DFT-PBEsol gives a 4-atom Pt cluster on a free monolayer of MoS2, with one top S in 16 missing (lowest form found, unreacted with the surface) (remark: the same calculation in r2SCAN+rVV10 missed its lab check; the program warned about an electronic state) a per-atom atomisation energy of the adsorbed cluster into gas-phase atoms, leaving the clean slab of 5.10 eV.

HSE06+D3(BJ)//r²SCAN+rVV10 gives the Rh_n cluster (n = 2) on silylated α-cristobalite SiO$_{2}$(101) (OSiMe3 coverage 2.4 nm⁻², OH coverage 2.4 nm⁻²) (lowest-energy structure found, unreacted with the surface) (remark: the same calculation in r2SCAN+rVV10 missed its lab check; may include a change of the surface itself; an atom lies within the surface; rests on an intact structure that is metastable against reacting with the surface; the flat form isn't level) a per-atom atomisation energy of the adsorbed cluster into gas-phase atoms, leaving the clean slab of 1.78 eV.

HSE06+D3(BJ)//r²SCAN+rVV10 gives Pd 6-mer on Si(111) with a complete CH$_{3}$ termination of one CH$_{3}$ on every top Si atom (lowest-energy structure found, unreacted with the surface) (remark: the same calculation in r2SCAN+rVV10 missed its lab check; may include a change of the surface itself; an atom lies within the surface; rests on an intact structure that is metastable against reacting with the surface) a per-atom atomisation energy of the adsorbed cluster into gas-phase atoms, leaving the clean slab of 1.96 eV.